According to HSE, a nickel atom occupying a zirconium lattice site (Ni_Zr) in tetragonal ZrO2 (remark: this method missed its lab check on levels) has a ZPL energy for electron capture by the -1 charge state of 3.81 eV, a Franck–Condon shift for electron capture at charge -1 of 1.22 eV, a mean energy of the phonons coupled to electron capture by a center of charge -1 of 62 meV, a lower-bound Huang-Rhys factor for capture of an electron by the defect with charge -1 of 19.7, a classical barrier for electron capture by multiphonon emission at a center of charge -1 of 1.37 eV and a peak emission energy Eem for electron capture at charge -1 (if radiative) of 2.59 eV. At the transition-state theory on optB88-vdW//r²SCAN+rVV10 level, MoCl5 adsorbed on a full inhibitor layer of hexanethiol (bound by HexSH → C6H13S* + ½ H2; 5.6 per nm²) on bare TiN(100) slab (1.78 nm² supercell, gas pressure 10 Pa) (remark: not checked against measurements; the adsorbed precursor is ionized, so this holds only at about one per cell; with estimated vibrations) shows a lg θeq for molecular adsorption at 400 °C, with no reactions considered of -7.2. At the LDA level, P21/c Hf0.5Zr0.5O2 with 6.25% of the cations replaced by Sc, charge-balanced by O vacancies at 1.56% site concentration (coherent with the (001) plane of the polar phase at +2% biaxial strain, in its own most stable orientation, one SQS supercell (Hf15Zr15Sc2O63)) (remark: not checked against measurements) shows an energy relative to the polar orthorhombic Pca2_1 film of -76.3 meV per formula unit. At the LDA level, polar Pca2₁ HfO2 containing Ni on 3.12% of cation sites together with compensating O-site vacancies on 1.56% of O sites (zero external stress, one Hf31NiO63 SQS supercell, one domain, index 1 for the long axis and 3 for the polar axis, pointing along P relative to fluorite) (remark: not checked against measurements) shows a 33 component of the piezoelectric stress tensor e of -1.31 C/m2, a 31 component of the piezoelectric stress tensor e of -1.12 C/m2, a 32 component of the piezoelectric stress tensor e of -1.25 C/m2, a 15 component of the piezoelectric stress tensor e of -0.14 C/m2 and a 24 component of the piezoelectric stress tensor e of 0.67 C/m2. At the HSE06 + Boltzmann transport with a constant relaxation time level, Pd5Ga3 (Pbam) (r2SCAN structure, axes c < a < b) (remark: the same calculation in r2SCAN missed its lab check on Hall coefficients for a constant mean free path; a component's sign depends on the scattering that is assumed) shows a 295 K ordinary Hall coeff. (low field, B along a, − for electrons, + for holes) of -0.067 ×10⁻¹⁰ m³/C, a weak-field ordinary Hall coefficient at 295 K with the magnetic field along the b axis of 1.17 ×10⁻¹⁰ m³/C, a weak-field ordinary Hall constant at 295 K for a c-axis field (positive if hole-like) of -1.55 ×10⁻¹⁰ m³/C and a direction-averaged ordinary low-field Hall coefficient RH at 295 K (negative for electrons) of -0.151 ×10⁻¹⁰ m³/C. At the ωB97M-V//ωB97X-D3(BJ) level, gaseous BMe2(SiCl3) (name: dimethyl(trichlorosilyl)borane) shows an rms radius of the orbital vacated by ionization without geometry relaxation of 2.2 Å. At the harmonic transition-state theory on r²SCAN+rVV10//rev-vdW-DF2 level, the reaction Ir(C2H5)(CO)3* + H* → Ir(CO)3* + C2H6* on Ir(111) (remark: the same calculation in rev-vdW-DF2 missed its lab check on barriers; the barrier may be far too high, as the path may not begin at the reactant's lowest pose; only an estimate, as no saddle converged) shows a log10 kb (s⁻¹ per site, unit coverages) at 300 °C of 3.1. At the HISS level, oxygen vacancy near the a-HfO2/a-InGa3Zn2O8 interface (5.5 Å from interface 2 in a-HfO2, coordinated by 4 Hf, EF at the a-InGa3Zn2O8 VBM, chemical potential referenced to O2 molecules) (remark: one site in one model; a nearby site is lower; a lower state of another sort isn't counted; a lower structure may be missing; not checked against measurements) shows a ΔEf, charge state +2 of -1.42 eV. According to GGA-PBEsol, B and Gd co-doped wurtzite AlN (16.7% and 16.7% of cation sites, respectively) (fully relaxed Al32B8Gd8N48 supercell, one special quasi-random structure) (remark: not checked against measurements) has a lattice parameter a of 3.230 Å and a c-axis length of 4.888 Å. According to r²SCAN+rVV10, the band of the scissor of NH2 bonded to Si (3 modes per cell) at the reacting site before the step N-H* + Si(nPr)Cl3 → N-Si(nPr)Cl2* + HCl on β-Si3N4(0001) with 6.0 NH2 and 6.0 NH per nm² (1.5 nm² cell) (remark: such values missed their lab check in r2SCAN+rVV10) has an intensity-weighted band center in the harmonic approximation of 1529 cm⁻¹ and a harmonic wavenumber ν̃ of the deuterated analogue (D instead of H) of 1142 cm⁻¹. According to r²SCAN+rVV10, the reaction Si-O + H2O → Si-OH + H-O of one molecule with one Si-O bond in a-SiO2 (site selected as typical, Si–O distance 1.63 Å, first shell of 4 O for the attacked Si and 2 Si for the leaving O, Si–O–Si = 142°) (remark: not checked against measurements; a learned potential made the glass) has a reactant complex energy with respect to the isolated molecule and the empty glass of -0.48 eV. According to r²SCAN+rVV10, the reaction SiH4(g) + Cl* → H* + SiH3Cl(g) (exchange with a surface group; the two bonds swap partners) at a surface Si atom on Cl-covered Si(001)-2×1 (2.36 nm² cell) (remark: not checked against measurements) has a binding energy before reaction (negative if bound) of -0.13 eV, a reaction energy with both reactants and products at infinite separation of -0.01 eV and a product-complex energy relative to the separated reactants (products adsorbed, not yet desorbed) of 0.07 eV. According to PBEsol on HSE06 geometries, the model's 38 P atoms bonded to four In in the InP in a stack of HfO2 on the In-terminated (001) face of InP (remark: atoms' shifts narrowly missed their lab check; one small model of the interface) has an avg. initial-state P 2p CLS vs. mean BE in the InP interior of -0.01 eV, a minimum P 2p binding-energy shift in the initial-state approximation, referenced to the mean line inside the InP of -0.30 eV and a max. initial-state P 2p CLS (vs. InP-interior average) of 0.16 eV. At the scalar-relativistic PBE0 level, a free pair of neutral fluorine and iridium atoms (zero of energy at infinitely separated atoms, lowest electronic state obtained) (remark: not checked against measurements; lacks spin-orbit coupling, which matters here) shows a two-body interaction energy at 0.8 Å separation of 175.3 eV, a two-body interaction energy at 0.9 Å separation of 103.3 eV, a two-body interaction energy at 1 Å separation of 60.64 eV, a two-body interaction energy at 1.1 Å separation of 34.24 eV, a two-body interaction energy at 1.2 Å separation of 17.87 eV and a two-body interaction energy at 1.3 Å separation of 7.937 eV. According to r²SCAN molecular dynamics, one impact of a neutral 25 eV Ar atom on bare W(110) (incident along the normal, on a line that passes 1.57 Å from W at the top and 1.69 Å from W at the top, slab at 0 K, depths below the host's highest atom, negative above it) (remark: one trajectory, not a mean) has a projectile's kinetic energy 35 fs into the simulation of 5.87 eV, a projectile's kinetic energy 61.9 fs into the simulation of 2.30 eV, a projectile's kinetic energy 78.2 fs into the simulation of 4.50 eV, a projectile's kinetic energy 91.7 fs into the simulation of 5.12 eV, a projectile's kinetic energy 117.5 fs into the simulation of 5.26 eV and a projectile's kinetic energy 130.5 fs into the simulation of 5.23 eV. According to PBEsol ΔSCF on r²SCAN geometries, a carbon–silicon defect pair (C_O–Si_Hf) in m-HfO2 (charge +2, on the O site with 3 Hf at 2.04 to 2.14 Å, atom: Hf with 6 O at 2.04 to 2.27 Å and 1 C at 2.41 Å, 2.2 Å from the defect) (remark: such values missed their lab check, which had only other elements; the frozen core may make Hf's shifts 10 to 20% too large) has a Hf 4f core-level binding energy shift from the defect-free crystal of 0.08 eV. According to B3LYP-D4/C-PCM, the second intermediate in the aqueous cleavage of the W-O bond of WO2(OH)-OWO2OH (a cluster model of WO3) by acetic acid (3 further explicit waters, etchant at 1 mol/L, a path on which the metal first binds the new group; at this point: with the bond whole and a new group other than water on the metal) has a W-O bond distance (bond to the leaving group) of 2.253 Å. At the r²SCAN level, an O atom (bonded to 3 In; 3.01 Å from the defect) at an O vacancy (charge 0; the missing O was bonded to 2 In and 1 Ga; nearest metals In at 1.7 Å, In at 1.8 Å, Ga at 2.4 Å, In at 3.0 Å and Ga at 3.4 Å) in amorphous In-Ga-Zn oxide (In:Ga:Zn = 3:2:1) (remark: such values missed their lab check; a learned potential made the glass) shows an oxygen-17 quadrupolar coupling C_Q of -3.71 MHz and an asymmetry parameter of the nuclear quadrupole interaction of 0.81. According to rev-vdW-DF2, the reaction cyclo[C(CH3)CH2CH2CH2CH2]* → cyclo[C(CH3)CH2CH2CH2CH]* + H* on Rh(111) has a r(C···H) of the scissile bond in the transition structure of 1.18 Å, a magnitude of the TS imaginary frequency with the slab atoms held fixed of 106 cm⁻¹, a Bader charge on the adsorbate in the transition state (net) of 0.04 e and a zero-point vibrational energy correction to the forward reaction barrier of -0.04 eV. At the r²SCAN+rVV10 level, Al0.67Sc0.33N:La (8.33 cat%), layered hexagonal structure with the layers fixed flat (in-plane cell vectors of the wurtzite phase's (0001) plane scaled by +1% biaxial strain, one special quasi-random Al28Sc16La4N48 cell) shows an effective coordination of N atoms of 3.5 and a d_mean(N), bond length of 1.944 Å. At the PBE0-D3(BJ)//ωB97X-D3(BJ) level, gaseous HfH (name: hafnium monohydride) (remark: not checked against measurements) shows an EA_vert of 0.47 eV, an electron affinity (adiabatic) of 0.45 eV and a vertical detachment energy (VDE) of the anion of 0.58 eV. At the optB88-vdW//rev-vdW-DF2 level, the dissociation step H2(a) → 2 H(a) over Mo(110) with an adlayer of 4.5 N(CH3)2 per nm² (periodic surface cell of 1.12 square nanometres) (remark: the same calculation in rev-vdW-DF2 missed its lab check on clean surfaces' barriers; the layer rearranges into a higher form than its reference, and a lower one may exist; no saddle, as the path falls straight to the products) shows an E_max(proposed path) − E(separately adsorbed products) of 1.36 eV and a maximum energy along the proposed reaction path, relative to the gas-phase reactant of 0.02 eV. At the optB88-vdW//rev-vdW-DF2 level, an adlayer of atomic Cl on Co/Si-terminated CoSi2(110) (1.21 nm² cell) (remark: not checked against measurements) shows an average formation energy per adsorbate with respect to Cl2 gas, 10.7 adsorbates/nm² of -1.67 eV and an average formation energy per adsorbate with respect to Cl2 gas, 13.2 adsorbates/nm² of -1.24 eV. According to HSE, a carbon–vacancy defect pair (C_O–V_O) in α-Al2O3 (charge +1, spin 1/2, about C1 symmetry, nucleus: C with 4 Al at 1.87 to 2.08 Å, part of the defect and with the most spin) has an A_iso(¹³C) of 40.2 MHz, a dipolar ¹³C hyperfine coupling constant T (A∥ = a_iso + 2T) of 65.5 MHz, an atomic spin population (Voronoi partitioning) of 0.748 electrons, a site-projected net spin of s character (PAW sphere) of 0.019 electrons and a p-orbital spin population in the atom's PAW sphere of 0.376 electrons.